Calculated properties

DFT (PBEsol) predicts that CaLaSe2 [P4/mmm, tetragonal] has a ΔEf of -2.00 eV per atom.

DFT (PBEsol) predicts that cobalt monosilicide [Pmmn, orthorhombic] has a ρ_calc of 6.644 g cm⁻³, an average nearest-neighbor distance ⟨dNN⟩ of 2.322 Å, a cell length a of 2.704 Å, a lattice parameter b of 3.392 Å, a lattice parameter c of 4.742 Å and an average distance d_avg from Co to the 10 nearest atoms of 2.473 Å. As measured, CoSi (cubic, P213) has a density of 6.65 g/cm³.

r²SCAN+SOC predicts that Mo3NbTa2 [R-3m, rhombohedral] has a theoretical bandgap energy of 0.00 eV.

DFT-LDA predicts that AlRe2V2W [Pm, monoclinic] (2/2 SL) has a near-Fermi-level density of states (DOS, window half-width ≈ 0.4 eV) of 0.630 states/eV per atom.